Crystal	Symmetry	Case	Method	Remark	Classical activation energy for hole capture at charge -2, from the CC diagram [eV]	Marcus barrier for valence-band hole capture by the -2 charge state [eV]
monoclinic HfO2	P21/c	Al on Hf's site next to interstitial H, net spin 1 μB at charge -1 and 0 μB at charge -2, in a metastable form at charge -1	DD-r2SCAN	one charge is never the lowest (negative U); it has rearranged away from the named sites; one vibration describes it poorly; the host also self-traps holes; such barriers missed their lab check, and real ones can be far lower	0.71	0.25